First-principles data

r²SCAN run on Zr4GaSi, (101) thin film, about 8 Å thick (on the ordered crystal's own axes), with Sn for the outermost Ga finished: work function = 3.47 eV
r²SCAN run on Pd2Au8Al (C2/m, No. 12), (100) surface plane, 6.9 Å film finished: work function = 4.94 eV
HSE run on In5Ga3P4As4 (R3m, No. 160), neutral phosphorus vacancy (V_{P}) (site 1 of 4), 48-atom cell finished: calculated widest gap near the Fermi level = 0.247 eV, calculated gap between filled and empty levels = 0.000 eV, largest spin moment on one atom = 0.092 μB
HISS+SOC run on PtTe (P4_2/mmc, No. 131), (101) surface plane, 13.6 Å film (remark: doubtful: it includes the strain energy of another functional's geometry) finished: surface energy = 0.68 J/m²
r2SCAN+SOC run on Ta13Mo3 (Amm2, No. 38), neutral helium interstitial defect (He_{i}), 32-atom cell, Ta-rich (remark: doubtful: it includes the strain energy of another functional's geometry) finished: defect formation energy = 3.50 eV
TASK run on antifluorite potassium polonide, (111) surface plane, 14.3 Å film finished: ionization potential = 3.41 eV
GGA-PBEsol run on YRhZn (P-62m, No. 189) finished: lowest optical phonon at the zone centre (negative if imaginary) = 89.73 cm⁻¹
r²SCAN run on Mg12In3Bi (P4/mmm, No. 123), neutral bismuth antisite on the magnesium site (Bi_{Mg}) (site 5 of 5), 32-atom cell finished: mean outward shift of the defect site's first shell of neighbours = 0.061 Å, largest shift of a host atom = 0.198 Å
r²SCAN run on In4AlAsSb4 (Imm2, No. 44), (010) surface plane, 9.0 Å film finished: surface energy = 0.49 J/m²
optB88-vdW run on Ga5AlP4As2 (Cm, No. 8), (010) surface plane, 11.7 Å film finished: calculated band gap = 1.14 eV
optB86b-vdW run on LiCaGaN2 (P2_1/c, No. 14), arsenic atom occupying a nitrogen lattice site (As_{N}) (site 2 of 2), 1 in 16 (remark: doubtful: it includes the strain energy of another functional's geometry) finished: substitution energy = 2.45 eV
HSE run on tungsten dichloride dioxide, sulfur atom occupying a chlorine lattice site (S_{Cl}) in a sheet, 12.5% S (remark: doubtful) finished: electron affinity = 6.48 eV
HSE run on Cd5ZnSe6 (P1), neutral Se vacancy (site 5 of 6), 24-atom cell finished: mean outward shift of the defect site's first shell of neighbours = -0.225 Å, largest shift of a host atom = 0.693 Å
r2SCAN+SOC run on uranium arsenide (Pm-3m, No. 221), (110) surface plane, 9.8 Å film finished: work function = 3.72 eV
GGA-PBEsol run on MgTa2Pd9 (P4/mmm, No. 123), molybdenum atom occupying a tantalum lattice site (Mo_{Ta}), 1 in 8 (remark: doubtful) finished: net spin moment of the cell = 1.874 μB
r2SCAN+SOC run on BaGeAs (P-6m2, No. 187), (11-20) surface plane, 13.7 Å film (remark: doubtful: it includes the strain energy of another functional's geometry) finished: surface energy = 0.16 J/m²
mTASK run on In3Al2P4As (C2, No. 5), (100) surface plane, 4.5 Å film finished: ionization potential = 5.55 eV
HISS run on tin selenide (P2_1/m, No. 11) finished: calculated band gap = 0.69 eV [observed: SnSe (orthorhombic, Pnma): band gap 0.9 eV]
r2SCAN+rVV10 run on IrRh2CoAl4 (R-3m, No. 166), (10-10) surface plane, 4.8 Å film (remark: doubtful: it includes the strain energy of another functional's geometry) finished: surface energy = 2.64 J/m²
vdW-DF-cx run on Na2MgAlF7 (Imma, No. 74), sulfur atom occupying a fluorine lattice site (S_{F}) (next to 1 Al), 1 in 28 (remark: doubtful: it includes the strain energy of another functional's geometry) finished: substitution energy = 5.85 eV
HSE run on TeSe2, sheet (remark: doubtful: the cell's symmetry or starting geometry may have kept it from a lower structure) finished: electron affinity = 3.65 eV
HSE12 run on Ag9Cu (P4/m, No. 83) finished: calculated band gap = 0.00 eV
HSE run on Pt4NiAl5 (Cmmm) finished: calculated band gap = 0.00 eV
AM05 run on HfZr2Zn3 (P4/mmm, No. 123), (110) surface plane, 4.6 Å film (remark: doubtful: the cell's symmetry or starting geometry may have kept it from a lower structure) finished: density of states within about 0.2 eV of the Fermi level = 1.482 states/eV per atom